Compound  Space group  System  Functional  Remark  Result
α-cristobalite SiO2(101) slab bearing 4.9 single silanols (≡Si-OH) per square nanometer of surface  -  band of the rock of CH3 bonded to Ga (the lower in wavenumber of 2 such; 2 modes per cell) at the reacting site after the step Hf-O-H* + GaMe3 → Hf-O-GaMe2* + CH4 (earlier: HfCl4 binds at O-H and loses Cl as HCl, then H2O replaces the grafted group's Cl with OH, releasing HCl (three times)), 1.6 nm² per periodic cell  PBEsol  such values missed their lab check in r2SCAN+rVV10; the product may have lower forms  intensity-weighted band center in the harmonic approximation 670 cm^-1
HfO2  Pca21  substitutional zirconium impurity at the hafnium site next to interstitial hydrogen, charge -1, C1 symmetry, local vibrational mode: the highest of 3  r²SCAN  -  harmonic frequency ω 1570 cm^-1; harmonic vibrational frequency of the deuterated defect (H → D) 1121 cm^-1
wurtzite GaN  P63mc  substitutional germanium impurity at the gallium site next to a substitutional magnesium impurity at the gallium site, charge 0, C1 symmetry, local vibrational mode: the highest of 4, mostly of atoms other than the defect's Mg  RPBE at r²SCAN's lattice  may lie within the host's longitudinal optical band  harmonic frequency ω 742 cm^-1
clean Si(001)-2×1  -  band of the scissor of NH2 bonded to Ge (one mode per cell) at the reacting site after the step NH3(g) → NH2* + H* (at neighbouring atoms of two dimers in one row (bare Ge and bare Ge)), 2.4 nm² cell  r²SCAN+rVV10  the product may have lower forms  harmonic frequency ω 1554 cm^-1; harmonic frequency with H replaced by D 1147 cm^-1